Within r2SCAN, a cadmium atom occupying a gallium lattice site adjacent to an oxygen atom occupying a phosphorus lattice site (Cd_Ga–O_P) in GaP (charge 0, atom: O with 3 Ga at 2.06 Å and 1 Cd at 2.59 Å, part of the defect) is found to have a QTAIM atomic charge of O in the ground state of -1.18 e.
A Zn atom (bonded to 4 O; 3.28 Å from the defect) at an O vacancy holding one H (charge +1; as H on metal; the missing O was bonded to 1 Ga and 3 Zn; nearest metals Ga at 1.9 Å, Zn at 2.1 Å, Zn at 2.7 Å, Ga at 2.8 Å and Zn at 3.1 Å) in amorphous oxide of Ga and Zn in the atomic ratio 1:1 was studied in r2SCAN (remark: not checked against measurements; a learned potential made the glass; without the cell's charged background, about 0.2 eV higher per unit of positive charge; with the core hole its sign may differ), where its Zn 1s XPS binding energy shift (initial-state approximation) referenced to the mean of all Zn sites in the defect-free film equals -0.47 eV and its initial-state Zn 1s core-level shift (CLS) from the same atom's binding energy in the pristine structure equals -0.14 eV.
A lithium atom occupying a niobium lattice site (Li_Nb) in hexagonal NbSi2 [P6222, No. 180] was studied in r2SCAN (remark: not checked against measurements), where its dissolution energy of Li with elemental bulk Li and Nb as reference states equals 2.68 eV.
An In atom (neighbours O at 2.07, 2.08, 2.09, 2.11 and 2.20 Å; nearest metal In at 2.98 Å; 2.6 Å from the defect) at interstitial H (charge +1; as a hydroxyl; nearest metals In at 2.5 Å, In at 2.6 Å, Ga at 2.9 Å, In at 3.2 Å and In at 3.5 Å) in low-density a-InGaZnO4 (ρ = 5.53 g/cm³) was studied in r2SCAN (remark: not checked against measurements; a learned potential made the glass; without the cell's charged background, about 0.2 eV higher per unit of positive charge; with the core hole its sign may differ), where its In 1s XPS binding energy shift (initial-state approximation) referenced to the mean of all In sites in the defect-free film equals 0.39 eV and its initial-state In 1s core-level shift (CLS) from the same atom's binding energy in the pristine structure equals 0.33 eV.
Within r2SCAN+rVV10//rev-vdW-DF2, the reaction ZrCpCl3(g) + 7/2 [AlI3]2(g) + 15/2 H2(g) → ZrAl3(s) + AlCp(g) + 3 AlClI2(g) + 15 HI(g) (remark: this method missed its lab check, putting depositions too far uphill) is found to have a ΔE_elec of reaction of 19.92 eV, a free energy of reaction, ΔGr, at 200 °C and a partial pressure of 1 bar for each gas of 14.09 eV, a free energy of reaction, ΔGr, at 300 °C and a partial pressure of 1 bar for each gas of 13.02 eV and a free energy of reaction, ΔGr, at 400 °C and a partial pressure of 1 bar for each gas of 11.97 eV.
the reaction Rh(MeCp)(chd)* → Rh(chd)* + (MeCp)* on Rh(111) precovered with 7.6 O per nm² (1.57 nm² cell, chd: 1,3-cyclohexadiene) was studied in r2SCAN+rVV10//rev-vdW-DF2 (remark: the same calculation in rev-vdW-DF2 missed its lab check on clean surfaces' barriers; the layer has a lower arrangement that the search missed; the energy of spin polarization is rev-vdW-DF2's; the search may have missed a lower arrangement of the layer; any barrier to entering the layer is left out; the slab's lower magnetic state isn't used), where its transition-state level on the energy profile, with the gas-phase reactant as zero equals -0.34 eV.
F-43m AlSb containing 5.4×10²⁰ cm⁻³ of Te_Sb defects (3.12% of Sb sites) (ordered neutral dopants, r2SCAN+rVV10 lattice parameters of the pristine host, spin-orbit coupling neglected) was studied in TASK on r2SCAN geometries (remark: not checked against measurements), where its free-electron-to-donor ratio n/ND equals 1.
the reaction AlClI* → AlI* + Cl* on Al-terminated NiAl(100) was studied in optB88-vdW//rev-vdW-DF2 (remark: this method puts whole depositions too far uphill), where its reaction energy E_rxn, non-interacting separate adsorbates equals -0.49 eV.